Calculated properties

Within MACE-MPA-0 (machine-learned potential), ordered AlP₀.₅Sb₀.₅ (P4̄m2) (on the lattice of Al2AsSb) is found to have a modulus of rigidity (Hill average) of 31.22 GPa, a Hill-averaged Young's modulus of 77.38 GPa, a single-crystal elastic constant C11 of 94.51 GPa, a single-crystal elastic constant C12 of 18.74 GPa, a single-crystal elastic constant C13 of 35.06 GPa and a single-crystal elastic constant C33 of 78.12 GPa.